Calculated properties

Formula; Symmetry; System; measured; Method; Result
orthorhombic tin dioxide; No. 61; -; SnO2 (phase not stated): density = 6950 kg/m³ (tetragonal); r2SCAN; "mass per unit volume 7.627 g cm⁻³; mean nearest-neighbour distance 2.072 angstrom; cell parameter a 5.081 angstrom; length of lattice vector b 10.00 angstrom; c 5.164 angstrom; mean separation ⟨d⟩ between tin and its 7 closest neighbors 2.141 angstrom"
orthorhombic PtAl₃; No. 63; -; -; r2SCAN; "mass per unit volume 7.687 g cm⁻³; mean nearest-neighbour distance 2.661 angstrom; cell parameter a 7.661 angstrom; length of lattice vector b 8.046 angstrom; c 3.869 angstrom; mean distance d_avg of the 12 nearest atoms from the Pt site 2.787 angstrom"
HfS2; Pa-3; -; HfS2 (P-3m1): density = 6.03 g/cm³; r2SCAN+D3(BJ); "mass per unit volume 6.584 g cm⁻³; mean nearest-neighbour distance 2.559 angstrom; cell parameter a 6.255 angstrom; d_min(Hf–any atom) 2.559 angstrom"
tetragonal CuAgMnSiTe₄; No. 82; -; -; HSE06; "mass per unit volume 5.417 g cm⁻³; mean nearest-neighbour distance 2.605 angstrom; cell parameter a 6.208 angstrom; c 12.17 angstrom; mean distance d_avg of the 4 nearest atoms from the Mn site 2.797 angstrom"
cubic ScZrRuPt; No. 216; (001) plane strained biaxially by +2%; -; r2SCAN; "mass per unit volume 10.21 g cm⁻³; mean nearest-neighbour distance 2.839 angstrom; smallest first-neighbour distance of ruthenium 2.839 angstrom; d_max from Ru to its first coordination shell 2.839 angstrom; out-of-plane strain ε⊥ for the (001) orientation -3.346 %"
orthorhombic Ti₂N₂O; No. 69; -; -; r2SCAN; "mass per unit volume 3.295 g cm⁻³; mean nearest-neighbour distance 1.884 angstrom; mean separation ⟨d⟩ between titanium and its 5 closest neighbors 1.962 angstrom"
monoclinic BaSr₂Zn₃O₆; No. 5; -; -; r2SCAN; "mass per unit volume 5.330 g cm⁻³; mean nearest-neighbour distance 2.070 angstrom; cell parameter a 10.03 angstrom; length of lattice vector b 5.708 angstrom; c 6.586 angstrom; β (conventional cell) 91.11 °"
orthorhombic RhAl₃; No. 63; -; -; r2SCAN; "mass per unit volume 5.296 g cm⁻³; mean nearest-neighbour distance 2.610 angstrom; cell parameter a 7.580 angstrom; length of lattice vector b 8.020 angstrom; c 3.793 angstrom; mean distance d_avg of the 12 nearest atoms from the Rh site 2.733 angstrom"